{"compound": "GaSc2YN4", "space_group": "Pm", "system": "magnesium dopant on a scandium site (Mg_Sc) (site 2 of 2), substitution level 1/8", "method": "HSE06", "remark": "doubtful: it includes the strain energy of another functional's geometry", "substitutional energy [eV]": 4.3}
{"compound": "hexagonal hafnium diboride", "system": "copper dopant on a hafnium site (Cu_Hf), substitution level 1/8", "method": "r²SCAN", "substitutional energy [eV]": 5.1}
{"compound": "Ti2Te3", "space_group": "R-3", "system": "arsenic dopant on a tellurium site (As_Te), substitution level 1/18", "method": "PET-OMAD-S (machine-learned potential)", "substitutional energy [eV]": 0.2}
{"compound": "Cu7SrO12", "space_group": "Im-3", "system": "zinc dopant on a copper site (Zn_Cu) (4-fold site), substitution level 1/14", "method": "r²SCAN", "substitutional energy [eV]": -0.8}
{"compound": "MnNb3Se6", "space_group": "P6322", "system": "titanium dopant on a niobium site (Ti_Nb) (site 2 of 2), substitution level 1/12", "method": "PET-OMat-S (machine-learned potential)", "substitutional energy [eV]": -0.4}
{"compound": "NiAlGe", "space_group": "F-43m", "system": "Pd substituting for Ni, 1 in 8", "method": "PET-OMat-S (machine-learned potential)", "substitutional energy [eV]": -0.1}
{"compound": "cubic Mn7LaO12", "system": "germanium dopant on a manganese site (Ge_Mn) (4-fold site), substitution level 1/14", "method": "GGA-PBEsol", "substitutional energy [eV]": 1.6}
{"compound": "YLa2Mg", "space_group": "C2/m", "system": "tin dopant on a magnesium site (Sn_Mg), substitution level 1/8", "method": "r²SCAN", "substitutional energy [eV]": -1.6}
{"compound": "Al3NP2", "space_group": "Imm2", "system": "carbon dopant on a nitrogen site (C_N), substitution level 1/9", "method": "LDA", "remark": "doubtful: it includes the strain energy of another functional's geometry", "substitutional energy [eV]": 3.5}
{"compound": "AlCdAsSe", "space_group": "R3m", "system": "gallium dopant on an aluminum site (Ga_Al), substitution level 1/7", "method": "LAK", "remark": "doubtful: it includes the strain energy of another functional's geometry", "substitutional energy [eV]": 0.3}
{"compound": "B2 AlPd", "system": "iron dopant on a palladium site (Fe_Pd), substitution level 1/16", "method": "r²SCAN", "remark": "doubtful", "substitutional energy [eV]": 1.3}
{"compound": "LiBa2AlS4", "space_group": "P21/m", "system": "P substituting for S (site 1 of 3), 1 in 16", "method": "r2SCAN+D3(BJ)-ATM", "substitutional energy [eV]": 3.1}
{"compound": "Al4Ta2Sc", "space_group": "I4/mmm", "system": "hafnium dopant on a tantalum site (Hf_Ta), substitution level 1/8", "method": "PET-OMAD-S (machine-learned potential)", "substitutional energy [eV]": 0.0}
{"compound": "ZnK2Cs2Sb2", "space_group": "R-3m", "system": "germanium dopant on an antimony site (Ge_Sb), substitution level 1/8", "method": "PET-OMat-S (machine-learned potential)", "substitutional energy [eV]": 1.6}
{"compound": "Nb5As4", "space_group": "I4/m", "system": "Sc substituting for Nb (12-fold site), 1 in 15", "method": "GGA-PBEsol", "substitutional energy [eV]": 0.5}
{"compound": "BaPtGe3", "space_group": "I4mm", "system": "Cu substituting for Pt, 1 in 5", "method": "GGA-PBEsol", "substitutional energy [eV]": 1.5}